First-principles data

Within LDA, MgZnTe2 [I-42d] is found to have a formation energy of -0.61 eV/atom. Within r2SCAN, SrZnSeO5 [C2/c] is found to have a volume of 12.2 Å³/atom. tetragonal Ag2CdSe4 [I41/a, #88] (under 8 GPa) was studied in HSE06, where its volume equals 20.6 Å³/atom. tetragonal SrPdAlSi2 [I-4m2, #119] was studied in PBEsol, where its formation energy equals -0.65 eV/atom.